Sc on Zr's site in monoclinic ZrO2 [P21/c] (charge +1, spin 1, about C1 symmetry, nucleus: Zr with 7 O at 2.06 to 2.25 Å, 2.19 Å from the atom with the most spin) was studied in r2SCAN on HSE06 geometries (remark: a lower, rearranged state exists), where its e²qQ/h (⁹¹Zr) equals -23.6 MHz and its site spin magnetisation (Voronoi-cell integration) equals -0.014 electrons.